{"formula": "OH-terminated amorphous InGaZnO4 (6.9 OH nm⁻²)", "case": "intact adsorbed SiF4, coverage 0.86 per nm²", "xc": "r²SCAN on r²SCAN+rVV10 geometries", "remark": "one small patch, and a learned potential made the glass; the surface is metastable, as it has a lower form; a bond of the surface opens", "change in the vacuum energy level from the adsorbate-free to the adsorbate-covered surface [eV]": 0.68}
{"formula": "gaseous FeI2(CO)2", "case": "name: dicarbonyldiiodoiron", "xc": "r²SCAN-D4//ωB97X-D3(BJ)", "remark": "not checked against measurements; a ground state's spin is unsure; probably a little low, as the bonds to iodine come out too short", "vertical electron affinity [eV]": 2.48}
{"formula": "beta-ZrSi", "sg": "Cmcm", "xc": "DFT-HSE06", "remark": "not checked against measurements", "G/A (ballistic) across (001) [×10¹⁵ S/m²]": 0.339, "G/A (ballistic) across (100) [×10¹⁵ S/m²]": 0.299, "G/A (ballistic) across (010) [×10¹⁵ S/m²]": 0.293, "G/A (ballistic) across (110) [×10¹⁵ S/m²]": 0.304, "G/A (ballistic) across (101) [×10¹⁵ S/m²]": 0.298, "G/A (ballistic) across (011) [×10¹⁵ S/m²]": 0.341}
{"formula": "C at the asymmetric 52.2° grain boundary (3 -4 0)/(2 -11 10) (Σ75) in fcc Ir", "case": "lowest arrangement found, 1.8 solute atoms per nm²", "xc": "r²SCAN + Landauer transport", "remark": "this method missed its lab check on pure metals' clean boundaries", "added area-specific resistance vs. the undoped boundary [fΩ m²]": 0.024, "areal resistance [fΩ m²]": 0.611, "mean electron reflectivity seen from the (3 -4 0) grain [%]": 55.6, "mean electron reflectivity seen from the (2 -11 10) grain [%]": 55.0, "area-normalized Landauer conductance [×10¹⁵ S/m²]": 0.9050}
{"formula": "clean Mo(110)", "case": "reaction [C6H17N2Si]* + HfCl4 → Cl* + [C6H17N2Si]HfCl3* at a full inhibitor layer of bis(dimethylamino)dimethylsilane (bound by SiMe2(NMe2)2 → SiC6H17N2* + ½ H2; 2.0 per nm²), 1.54 nm² cell", "xc": "r²SCAN+rVV10", "remark": "an unconfirmed saddle", "Bader net atomic charge of the reacting Mo at the saddle point [e]": 0.12, "Bader net atomic charge of the reacting N at the saddle point [e]": -1.45, "Bader net atomic charge of the reacting Hf at the saddle point [e]": 2.33, "Bader net atomic charge of the reacting Cl at the saddle point [e]": -0.74}
{"formula": "AuAl2", "sg": "Fm-3m, no. 225", "case": "fluorite-type structure, in tension along [100], other stresses relaxed", "xc": "DFT-r2SCAN", "elastic strain energy per atom under a tensile strain of 15% [meV atom⁻¹]": 85.7}
{"formula": "bare silicon (001) surface with a 2×1 reconstruction", "case": "band of the rock of PH2 bonded to Si (one mode per cell) at the reacting site after the step PH3(g) → PH2* + H* (at the two atoms of one dimer (bare Si and bare Ge)), 2.4 nm² cell", "xc": "DFT-PBEsol", "remark": "not checked against measurements; the product may have lower forms", "IR intensity per cell with the field normal to the surface [km/mol]": 2.7}
{"formula": "the reaction Al(acac)* → Al* + acac* on Co(0001)", "case": "acac: acetylacetonate", "xc": "harmonic transition-state theory on optB88-vdW//rev-vdW-DF2", "remark": "the same calculation in rev-vdW-DF2 missed its lab check on barriers; the barrier may be far too high, as the path may not begin at the reactant's lowest pose", "log10 of the forward rate coefficient in s⁻¹ at 200 °C": -6.8, "log10 of the forward rate coefficient in s⁻¹ at 300 °C": -3.7, "log10 of the forward rate coefficient in s⁻¹ at 400 °C": -1.5, "base-10 logarithm of the per-site reverse rate constant in s⁻¹ at 300 °C and unit coverages": 10.2}
{"formula": "layered hexagonal (held flat) Al0.75Sc0.25N with Ga on 25% of the cation sites", "case": "stress-free, one quasi-random Al24Sc12Ga12N48 cell", "xc": "DFT-r2SCAN", "remark": "the same calculation in HSE06 missed its lab check", "theoretical energy gap (counting any defect levels) [eV]": 2.37}
{"formula": "C", "sg": "Fd-3m, no. 227", "case": "ordered alloy with N on 1 of 16 C sites, neutral C15N cell of symmetry R3m, in shear on (111) along [11-2], other stresses relaxed", "xc": "DFT-r2SCAN", "remark": "not checked against measurements; the pure host may fail in another way; the cell distorts with no load, and only one orientation of that was followed; earlier instabilities weren't tested", "ideal shear strength change (τ_alloy − τ_host)/τ_host [%]": -64.6}
{"formula": "Ga diffusion along the Σ5 (210)[001] symmetric tilt grain boundary in fcc Al", "xc": "RPBE", "remark": "the same calculation in r2SCAN missed its lab check", "E(substitutional Ga) − E(most stable Ga state there) [eV]": 0.00, "relative energy of the substitutional Ga–vacancy pair on Al sites, referenced to the most stable Ga state there [eV]": 0.39, "E(Ga interstitial or interstitialcy) − E(most stable Ga state there) [eV]": 0.19}
{"formula": "gaseous SiMeI2", "case": "name: diiodo(methyl)silicon", "xc": "ωB97X-D3(BJ)", "charge on the Si atom from Hirshfeld population analysis (HPA) [e]": 0.20, "Hirshfeld partial charge on the methyl (Me) ligand [e]": -0.05, "q_Hirshfeld per I atom [e]": -0.07, "Hirshfeld spin density on Si": 0.63, "spin population on the CH₃ ligand from Hirshfeld analysis": 0.09, "Hirshfeld spin population ρ_spin of each I": 0.14}
{"formula": "the gas-phase reaction TiF(NMe2)3 → Ti(NMe2)3 + F", "xc": "a collision-limit estimate on ωB97M(2)//PBE0-D3(BJ)", "remark": "not checked against measurements", "log10(k∞,max/s⁻¹) at 200 °C": -51.2, "log10(k∞,max/s⁻¹) at 300 °C": -39.3, "log10(k∞,max/s⁻¹) at 400 °C": -30.9}
{"formula": "bare, unpassivated (-111) surface of the monoclinic polymorph of HfO2", "case": "surface Hf atom (bonded to 6 O, and to F of the adsorbate; 1.1 Å below the adsorbate-free surface's top heavy atom) beside intact adsorbed CF4, coverage 0.76 per nm²", "xc": "r²SCAN on r²SCAN+rVV10 geometries", "Hf Bader charge (ground state) [e]": 2.63, "Hf Bader charge (core-hole state, incl. hole charge) [e]": 2.77}
{"formula": "reaction CH2(a) → CH(a) + H(a) on δ-Ni2Si(100), Ni termination, b < a < c axis convention", "xc": "rev-vdW-DF2", "remark": "not checked against measurements", "reaction energy with each species adsorbed separately [eV]": 0.26}
{"formula": "α-cristobalite SiO2(101) with 4.9 Si-H per nm²", "xc": "r²SCAN+rVV10", "remark": "a thin slab's edges, which may be those of its other face", "VBM vs. vacuum [eV]": -8.14}